Ag₃Al₂Cu₃ (R-3m); PET-OMat-S (machine-learned potential); cell volume per atom 15 A^3/atom
ordered GeS₀.₂₅Se₀.₇₅ (Pm); rev-vdW-DF2; conduction-band effective mass 0.24 m_0
AlMo₆Ti (Pm-3), under uniaxial strain of -1.5% in the [111] direction; RPBE; cell volume per atom 16 A^3/atom
InLiO (P4/mmm), (110)-plane biaxial strain: +4.5%; DFT-PBEsol; a 2.983 Å; c 4.662 Å; ρ 5.538 g/cm^3; mean NN distance 2.117 Å; d_min(In–first shell) 2.331 Å; largest In–ligand distance in the first coordination shell 2.331 Å
I₂KNaO₈ (R-3m); MACE-MPA-0 (machine-learned potential); E_f -0.8 eV/atom
Fe3Co5 (Pmm2), -1.5% uniaxial strain along [001]; EAM (force field); cell volume per atom 11 A^3/atom
Pd₅Pt (Pmmm); PET-OMat-S (machine-learned potential); cell volume per atom 15 A^3/atom
CNVW (P2/m); PET-OMat-S (machine-learned potential); wavenumber of the lowest-lying optical phonon at the Brillouin zone centre (negative if imaginary) 152.3 cm^-1
Ni3Ag2CuSn2 (Pmm2), +2% biaxial strain in the (001) plane; DFT (LDA); DOS within ~0.2 eV of E_F 0.477 states/eV per atom; E(ε) − E(0) 1.572 meV atom⁻¹; average in-plane stress (σ_xx + σ_yy)/2 (tensile > 0) 0.587 GPa
CuO₂Sn, nanosheet, uniaxial strain ε_yy = +3%, y in-plane and ⊥ shortest lattice vector; DFT-PBE; work function Φ 5.2 eV
α-bismuth trioxide (P2₁/c), (010)-plane biaxial strain: +1.5%; DFT-PBEsol; direction-averaged hole mass m_h (harmonic mean) 1.227 m_0; E(ε) − E(0) 2.818 meV atom⁻¹; average in-plane stress (σ_xx + σ_yy)/2 (tensile > 0) 2.006 GPa
La₂O₄Pt (Fmmm), in the La₂NiO₄ lattice; DFT-PBE (remark: doubtful); DOS within ~0.4 eV of E_F 0.202 states/eV per atom